When Al4P2AsSb in P-4m2 is calculated with optB88-vdW, the computed band gap is 0.9 eV.
We ran HSE06 hybrid DFT on MgPb2S2Se in P-3m1 and found that its computed band gap is 0.8 eV.
When Al2InLaN4 in I-4 is calculated with MS1, the computed band gap is 1.3 eV.
When W2S3Te in P3m1 (+2% uniaxial strain along [11-20], other dimensions held) is calculated with rVV10, the computed band gap is 0.2 eV.
We ran HSE12s+SOC on ZnRuY in P-6m2 and found that its computed band gap is 0.0 eV.
We ran evGW0@PBEsol on Zn2SrCs2Se2S2 in C2/m and found that its computed band gap is 3.6 eV.
We ran evGW@r²SCAN on Al3InP2Sb2 in Cm (biaxially strained by +2% in the (001) plane) and found that its computed band gap is 1.8 eV.
When KTlSeS in Ima2 (+2.25% uniaxial strain along [010]) is calculated with HISS+SOC, the computed band gap is 2.4 eV.
When arsenic trioxide in Pnma is calculated with MN15, the computed band gap is 5.2 eV. Measurements on As2O3 (monoclinic, P21/c) find a band gap of 4.0 eV.
When BiSbV2O8 in P2 (biaxially strained by +3% in the (100) plane) is calculated with HISS+SOC, the computed band gap is 3.9 eV.
We ran rVV10 on MgLa2SiO6 in C2/m and found that its computed band gap is 3.8 eV.
When BiNa2Cs in Pmmn (at p = 1.5 GPa) is calculated with r²SCAN+SOC, the computed band gap is 0.4 eV.
We ran HSE06 hybrid DFT on Nb2TaTiN4 in P4mm and found that its computed band gap is 0.0 eV.
When InGaY3N5 in Imm2 is calculated with HSE06 hybrid DFT, the computed band gap is 1.7 eV.
We ran HSE06 hybrid DFT on ZnAgAu2 in P4/mmm (at p = 9 GPa) and found that its computed band gap is 0.0 eV.
When Mg2Sb2S4BrCl in Cm is calculated with HSE06 hybrid DFT, the computed band gap is 2.6 eV.
When LaAuTe in P4/nmm is calculated with TASK, the computed band gap is 0.0 eV.
We ran HSE06 hybrid DFT on ZnAu4Ge2 in P4/mmm and found that its computed band gap is 0.0 eV.
We ran HISS on Zn2HgSTe2 in Imm2 and found that its computed band gap is 1.5 eV.
When Zn2SrSiAs in I4mm is calculated with DFT (PBEsol), the computed band gap is 0.0 eV.
When Ac3O4Br in P4/mmm is calculated with HISS, the computed band gap is 4.0 eV.
When SnIr2GeSe8 in P-1 is calculated with HSE06+D3(BJ), the computed band gap is 0.0 eV.
We ran rSCAN on NbGeAs in P4/nmm and found that its computed band gap is 0.0 eV.
We ran r²SCAN50 on In6GaAs7 in R3m and found that its computed band gap is 2.6 eV.
We ran HSE06 hybrid DFT on AlAgZr2 in P4/mmm (+0.5% [110] uniaxial strain) and found that its computed band gap is 0.0 eV.
We ran r²SCAN0 on chalcopyrite copper gallium sulfide in I-42d (biaxially strained by +1.5% in the (001) plane) and found that its computed band gap is 3.1 eV. Experimentally, unstrained CuGaS2 (I-42d) has a band gap of 2.4 eV.
We ran revM11 on K3AgO2 in Ibam and found that its computed band gap is 7.9 eV.
We ran HSE06+D3 on Al3Ga2InSe3S3 in P31m and found that its computed band gap is 2.3 eV.
We ran HSE06 hybrid DFT on La2CdN2 in I4/mmm and found that its computed band gap is 0.0 eV.
We ran HSE06 hybrid DFT on TiSiC2 in R3m (biaxially strained by -1% in the (0001) plane) and found that its computed band gap is 1.7 eV.
We ran HSE06 hybrid DFT on CdNa2GeSe4 in I-42m and found that its computed band gap is 2.3 eV.
When Na2Al2SSe3 in C2 (on the lattice of Ag2Al2SSe3) is calculated with DSH, the computed band gap is 5.2 eV.